r2SCAN+rVV10//rev-vdW-DF2 run on CH3 adsorbed on Al-terminated Al3Ti(110) precovered with 15.0 F per nm², 1.4 nm² cell (remark: the same calculation in rev-vdW-DF2 missed its lab check on clean surfaces; the surface itself rearranges; the layer rearranges into a lower form than its reference; may include a further rebuilding of the surface) finished: adsorption energy (negative if bound) = -2.65 eV, change in adsorption energy from the clean surface (positive if weaker) = -0.89 eV
rev-vdW-DF2 run on reaction Hf(Cp)* → Hf* + (Cp)* on Si-terminated HfSi(210) (axes b < c < a) (remark: a much lower path may exist) finished: Hf-C distance in the transition state (breaking bond) = 3.37 Å, magnitude of the transition state's imaginary frequency (rigid slab) = 67 cm-1, net Bader charge on the adsorbate in the transition state = -0.04 e, zero-point correction to the forward barrier = -0.04 eV
rev-vdW-DF2 run on amorphous InGaZnO4 surface with 6.9 OH groups per nm², band of the umbrella of CH3 bonded to C (one mode per cell) at the reacting site before the step O-H* + O-ZnEt* → (O)2Zn* + C2H6 (earlier: ZnEt2 binds at O-H and loses Et as C2H6), 1.2 nm² surface cell (remark: such values missed their lab check in r2SCAN+rVV10; one small patch, and a learned potential made the glass) finished: harmonic wavenumber = 1357 cm-1
DD-r2SCAN run on bixbyite In2O3 (Ia-3), Se substituting for O (SeO), total spin moment of 0 μB in the +6 charge state and 1 μB in the +5 charge state (remark: it has rearranged away from the named sites; one charge is never the lowest (negative U); an unsure charge correction; such values missed their lab check) finished: relaxation energy (charge +6, from the geometry of charge +5) = 2.61 eV
DD-r2SCAN run on sapphire (Al2O3), vanadium substituting for Al, total spin moment of 1 μB in the +1 charge state and 2 μB in the 0 charge state (remark: such values missed their lab check) finished: vertical emission energy if radiative (electron capture at charge +1) = 5.54 eV, vertical photoionization energy (electron release from charge 0) = 8.19 eV, vertical emission energy if radiative (hole capture at charge 0) = 1.96 eV, vertical photoionization energy (hole release from charge +1) = 4.61 eV
r2SCAN with half a core hole run on indium gallium oxide (amorphous, 3 In per 1 Ga), O atom (neighbours Ga at 1.82 Å (which has 4 O), In at 2.23 Å (5 O), In at 2.24 Å (5 O)), non-defective cell, melt-quench realization 3, spectrum broadened by 1 eV, photon energies calibrated using the experimental ZnO peak (remark: such values missed their lab check; a learned potential made the glass) finished: onset of the O K-edge absorption (where the cross-section reaches 0.25 Mb) = 531.46 eV, centroid of the O K-edge absorption (over 528 to 548 eV) = 538.25 eV, peak energy of the O K-edge absorption (1st of 4 peaks) = 533.9 eV, peak energy of the O K-edge absorption (2nd of 4 peaks) = 536.7 eV, peak energy of the O K-edge absorption (3rd of 4 peaks) = 538.1 eV, peak energy of the O K-edge absorption (4th of 4 peaks) = 542.1 eV
ωB97M-V/C-PCM//B3LYP-D4 run on Si–O bond-breaking reaction of HF with the titanium silicate cluster SiF3-OTi(OH)3 in water, plus 3 explicit H2O, etchant conc. 1 M, proceeding associatively (remark: this method missed its lab check; in ωB97M-V/SMD it lies below a neighboring minimum, so is no barrier from that side; includes the metal's uptake of water; the metal may hold too few waters; forms with a further bridge, which can be much lower, were left out) finished: Gibbs energy of the fourth transition state relative to the separated reactants (H transfer, 25 °C) = 0.2 kJ/mol
DFT-HSE06 run on GaAs, defect pair of Si substituting for As and Si substituting for As (SiAs–SiAs), global-minimum configuration found for each charge state finished: change in formation energy at a hydrostatic volume change of -1.5% (charge -1, Fermi level at the valence band top) = -10 meV, change in formation energy at a hydrostatic volume change of +1.5% (charge -1, Fermi level at the valence band top) = 7 meV, change in formation energy at -2% biaxial strain in the (001) plane in the most favourable orientation (charge -1, Fermi level at the valence band top) = -184 meV, change in formation energy at +2% biaxial strain in the (001) plane in the most favourable orientation (charge -1, Fermi level at the valence band top) = -179 meV, change in formation energy at -1% strain under uniaxial stress along [110] in the most favourable orientation (charge -1, Fermi level at the valence band top) = -120 meV, change in formation energy at +1% strain under uniaxial stress along [110] in the most favourable orientation (charge -1, Fermi level at the valence band top) = -48 meV
r2SCAN on r2SCAN+rVV10 geometries run on α-cristobalite SiO2(101) surface with 4.9 single silanol groups per nm², O atom (in C3H9O4Si; bonded to O and Si) of the adsorbed product of the step O-SiMe2(OMe)* + O3 → O-SiMe(OMe)(OOOMe)* (earlier: SiMe2(OMe)2 binds at O-H and loses OMe as MeOH), areal coverage of 0.61 per square nanometer (remark: the product may have lower forms) finished: Bader charge of O (ground state) = -0.81 e
r2SCAN ΔSCF run on gallium zinc oxide (amorphous, 1 Ga per 5 Zn), O atom (neighbours Ga at 1.84 Å (which has 4 O), Zn at 1.99 Å (5 O), Zn at 1.99 Å (4 O), Zn at 2.11 Å (5 O)), defect-free, melt-quenched sample 3 (remark: not checked against measurements; a learned potential made the glass) finished: core-level O 1s binding-energy shift (relative to its element's mean in the defect-free film) = 0.24 eV
HSE06 on r2SCAN+rVV10 geometries run on vacancy-compensated Zn-doped Pca2₁ ZrO2, Zn on 3.12% of cation sites and vacancies on 1.56% of O sites, (111) film with εxx = εyy = +2% in the film plane, one Zr31ZnO63 SQS supercell, all polar units switched together via the tetragonal phase finished: calculated band gap (at the transition state) = 5.36 eV
r2SCAN+rVV10 run on three-Hf-backed O dangling-bond trap near the amorphous HfO2/single-layer WS2 interface, 1.8 Å into the amorphous HfO2 from interface 1, total charge 0, reaction: O-H + H′2 → O-H′ + HH′ (remark: one path at one site in one model; an end point may not be fully relaxed; more than one step, with one saddle converged; not checked against measurements) finished: energy of the transition state relative to the neutral passivated site alone and H2 in the gas = 1.01 eV
LC-ωPBE-D3(BJ)/SMD//B3LYP-D4 run on Si–N bond cleavage by HF together with H3O⁺ in the silicon nitride cluster model Si(NH2)(OH)2-NHSiH3 in aqueous solution, 3 additional explicit water molecules, 1 M preassociated etchant, associative pathway (remark: this method missed its lab check; probably overstates the barrier, as another protonated group would leave first; rough, as its top isn't a saddle; ωB97M-V's Si-N barriers are far below those from measured etch rates) finished: Gibbs energy barrier at 25 °C (largest rise from the reactants or any minimum reached first) = 30.6 kJ/mol, log10 of the Eyring rate per bond in s⁻¹ (25 °C, 1 mol/L of preassociated etchant) = 7.4
HSE06-D3(BJ)//r2SCAN+rVV10 run on Ge(111) covered by 1 ML H (one per top Ge atom), etch step (*Ge)3Ge(NH2) + HCl(g) → (*Ge)2GeCl(NH2) + *GeH (HCl breaking the Ge-Ge back bond), 1.25 nm² supercell (remark: not checked against measurements; a proton is already shared or passed in the adsorbed state) finished: adsorption energy before reaction (negative if bound) = -0.73 eV
HSE06-D3(BJ) on r2SCAN+rVV10 geometries run on one S atom on free-standing graphene with one N_4V_2 centre (a divacancy whose 4 rim atoms are N), at its landing site (remark: the spin state depends on the k-mesh) finished: net spin moment = 0.00 μB
ωB97M-V/SMD//B3LYP-D4 run on second transition structure in the aqueous cleavage of the In-O bond of InCl2(H2O)-OIn(OH)2(H2O) (a cluster model of In2O3) by H2O2 whose O-O bond stays intact, 3 further explicit waters, etchant at 1 mol/L, a path on which the metal first binds the new group; at this point: H transfer finished: In-O Wiberg bond order (bond to the leaving group) = 0.36, intrinsic atomic orbital charge on the central In = 1.30 e, intrinsic atomic orbital charge on the leaving O = -0.90 e